First-principles data

1. AgCmSe2 [P-421m, #113]: r2SCAN+rVV10 me* 0.33 mₑ
2. Cs2Pb3Br8 [C2/m]: r2SCAN+rVV10 me* 0.61 mₑ
3. Ir2ZnS4 [Fd-3m, #227]: r²SCAN me* 0.48 mₑ
4. Sc2GeO5 [C2/c, #15]: r²SCAN me* 1.50 mₑ
5. shandite SnInCo3S2: r²SCAN me* 2.20 mₑ
6. Sr4GeS5 [I4, #79]: r2SCAN+rVV10 me* 0.46 mₑ
7. VGa2NiO6 [C2/c, #15]: r2SCAN+U me* 6.30 mₑ
8. NaYbC2O6 [Pmc21, #26]: r²SCAN me* 37.00 mₑ